Simulation summary

tetragonal Ba6CaMg [#139], (100) surface plane, 9.5 Å film
functional: DFT-HSE06
remark: doubtful: it includes the strain energy of another functional's geometry
γ_surf: 0.32 J/m²

monoclinic Ni7Si3 [#12], (100) surface plane, 6.0 Å film
functional: PET-OMat-S (machine-learned potential)
γ_surf: 2.00 J/m²

cubic BaNiSn [#198], (001) surface plane, 3.4 Å film
functional: DFT-PBEsol
γ_surf: 0.85 J/m²

hexagonal CoPt5 [#189], (10-10) surface plane, 8.2 Å film
functional: PET-OMat-S (machine-learned potential)
γ_surf: 2.05 J/m²

rhombohedral Cd2Zn3S2Se3 [#160], (11-20) surface plane, 8.0 Å film
functional: DFT-PBEsol
γ_surf: 0.35 J/m²

trigonal TaNbCN [#156], (11-20) surface plane, 4.5 Å film
functional: rev-vdW-DF2
remark: doubtful: it includes the strain energy of another functional's geometry
γ_surf: 3.21 J/m²

hexagonal SrZnSi [#194], (11-20) surface plane, 8.5 Å film
functional: DFT-HSE06
remark: doubtful: it includes the strain energy of another functional's geometry
γ_surf: 0.97 J/m²

Ti2CrCo [P4/mmm], (110) surface, 4.2 Å film
functional: DFT (LDA)
remark: doubtful: it includes the strain energy of another functional's geometry
γ_surf: 2.46 J/m²